| crystal | space group | method | C44 [GPa] | Poisson's ratio (Hill) | polycrystalline longitudinal elastic wave velocity v_l [km s⁻¹] | transverse sound velocity v_t of the polycrystalline aggregate [km s⁻¹] | Debye temperature derived from elastic moduli [K] |
|---|---|---|---|---|---|---|---|
| Na₂CdSe₂ | P3m1 | PET-OMAD-S (machine-learned potential) | 14.58 | 0.287 | 3.325 | 1.817 | 207.2 |